Formula, Space group, Case, Method, Remark, Result
ordered GeSe0.75S0.25, "P-1, triclinic", "Pd dopant on a Ge site (Pd_Ge), at the 2i position of the ordered alloy, a site surrounded by 1 S and 2 Se atoms at 2.53 Å on average", r2SCAN+rVV10, -, Bader charge of the Pd atom in charge state 0 0.11 e; Bader charge of the Pd atom in charge state -1 0.06 e; Bader charge of the Pd atom in charge state -2 -0.06 e
rhombohedral Sb2Te3, R-3m, Pd on Sb's site, r2SCAN+rVV10, -, Bader charge of the Pd atom in charge state -1 -0.07 e; Bader charge of the Pd atom in charge state -3 -0.29 e
tetragonal BaTiO3, P4mm, interstitial Pd, DFT (r2SCAN), the perfect host is probably unstable at 0 K, Bader charge of the Pd atom in charge state +4 1.04 e; Bader charge of the Pd atom in charge state +3 0.95 e; Bader charge of the Pd atom in charge state +2 0.78 e